Simulation summary

## dirhodium phosphide (space group Fm3̄m)
DFT-r2SCAN results
remark: not checked against measurements
ρ₀λ product (constant mean free path approximation): 9.59 ×10⁻¹⁶ Ω m²